Crystal; Space group; Functional; Result
Ru3Ta; No. 44; r2SCAN; "principal component of the electric field gradient at the tantalum site 7.13 ×10²¹ V/m²; Ta-site field-gradient asymmetry parameter 0.82; magnitude of CQ(Ta) 547 MHz; max. NQR freq. (Ta) 109 MHz"
Zn5PtZr; No. 123; r2SCAN; "principal component of the electric field gradient at the zirconium site -5.52 ×10²¹ V/m²; Zr-site field-gradient asymmetry parameter 0.00; magnitude of CQ(Zr) 23.5 MHz; max. NQR freq. (Zr) 7.05 MHz"
Sc3LaNa4Se8; No. 166; r2SCAN; "principal component of the electric field gradient at the lanthanum site 3.81 ×10²¹ V/m²; La-site field-gradient asymmetry parameter 0.00; magnitude of CQ(La) 19.0 MHz; max. NQR freq. (La) 4.06 MHz; principal component of the electric field gradient at the scandium site 0.66 ×10²¹ V/m²; Sc-site field-gradient asymmetry parameter 0.99"
CeKRbCl6; No. 163; r2SCAN+rVV10; "principal component of the electric field gradient at the rubidium site 2.21 ×10²¹ V/m²; Rb-site field-gradient asymmetry parameter 0.00; magnitude of CQ(Rb) 7.13 MHz; max. NQR freq. (Rb) 3.57 MHz; principal component of the electric field gradient at the potassium site 0.86 ×10²¹ V/m²; K-site field-gradient asymmetry parameter 0.00"
Cu2LaGeN; No. 63; r2SCAN; "principal component of the electric field gradient at the lanthanum site 17.7 ×10²¹ V/m²; La-site field-gradient asymmetry parameter 0.65; magnitude of CQ(La) 87.9 MHz; max. NQR freq. (La) 18.0 MHz; principal component of the electric field gradient at the copper site -4.34 ×10²¹ V/m²; Cu-site field-gradient asymmetry parameter 0.32"
Cu4Li5P6; No. 71; r2SCAN; "principal component of the electric field gradient at the copper site -1.79 ×10²¹ V/m²; Cu-site field-gradient asymmetry parameter 0.98; magnitude of CQ(Cu) 9.53 MHz; max. NQR freq. (Cu) 5.48 MHz"
Al7Ni16Sc6; No. 225; r2SCAN; "principal component of the electric field gradient at the scandium site 2.76 ×10²¹ V/m²; Sc-site field-gradient asymmetry parameter 0.00; magnitude of CQ(Sc) 14.7 MHz; max. NQR freq. (Sc) 3.14 MHz"
Ag3HBr4; No. 4; r2SCAN+rVV10; "principal component of the electric field gradient at the hydrogen site 1.22 ×10²¹ V/m²; H-site field-gradient asymmetry parameter 0.06; magnitude of CQ(H) 0.084 MHz; max. NQR freq. (H) 0.065 MHz"
C4H9NO4S; No. 7; r2SCAN+rVV10; "principal component of the electric field gradient at the nitrogen site 0.63 ×10²¹ V/m²; N-site field-gradient asymmetry parameter 0.82; magnitude of CQ(N) 0.313 MHz; max. NQR freq. (N) 0.299 MHz; principal component of the electric field gradient at the sulfur site -26.4 ×10²¹ V/m²; S-site field-gradient asymmetry parameter 0.64"
SrNiSe2O8; No. 148; r2SCAN+U; "principal component of the electric field gradient at the strontium site 1.92 ×10²¹ V/m²; Sr-site field-gradient asymmetry parameter 0.00; magnitude of CQ(Sr) 14.1 MHz; max. NQR freq. (Sr) 2.35 MHz; principal component of the electric field gradient at the nickel site -0.69 ×10²¹ V/m²; Ni-site field-gradient asymmetry parameter 0.00"
VCoRhGe; I-4m2; r2SCAN; "principal component of the electric field gradient at the vanadium site 1.93 ×10²¹ V/m²; V-site field-gradient asymmetry parameter 0.00; magnitude of CQ(V) 2.42 MHz; max. NQR freq. (V) 0.519 MHz; principal component of the electric field gradient at the cobalt site -0.19 ×10²¹ V/m²; Co-site field-gradient asymmetry parameter 0.00"
Cu2YRbSb2; No. 164; r2SCAN+rVV10; "principal component of the electric field gradient at the rubidium site -3.97 ×10²¹ V/m²; Rb-site field-gradient asymmetry parameter 0.00; magnitude of CQ(Rb) 12.8 MHz; max. NQR freq. (Rb) 6.40 MHz; principal component of the electric field gradient at the yttrium site 0.34 ×10²¹ V/m²; Y-site field-gradient asymmetry parameter 0.00"
ZnNbTi; No. 129; r2SCAN; "principal component of the electric field gradient at the titanium site 1.46 ×10²¹ V/m²; Ti-site field-gradient asymmetry parameter 0.00; magnitude of CQ(Ti) 8.71 MHz; max. NQR freq. (Ti) 1.87 MHz; principal component of the electric field gradient at the niobium site 3.97 ×10²¹ V/m²; Nb-site field-gradient asymmetry parameter 0.00"
Ta3Ru5B2; P4/mbm; r2SCAN; "principal component of the electric field gradient at the boron site -0.19 ×10²¹ V/m²; B-site field-gradient asymmetry parameter 0.29; magnitude of CQ(B) 0.189 MHz; max. NQR freq. (B) 0.096 MHz"
Pd12FeMg3; No. 123; r2SCAN; "principal component of the electric field gradient at the iron site -0.54 ×10²¹ V/m²; Fe-site field-gradient asymmetry parameter 0.00"
MnHf2B2; No. 127; r2SCAN; "principal component of the electric field gradient at the hafnium site -8.71 ×10²¹ V/m²; Hf-site field-gradient asymmetry parameter 0.44; magnitude of CQ(Hf) 709 MHz; max. NQR freq. (Hf) 149 MHz; principal component of the electric field gradient at the manganese site 3.10 ×10²¹ V/m²; Mn-site field-gradient asymmetry parameter 0.00"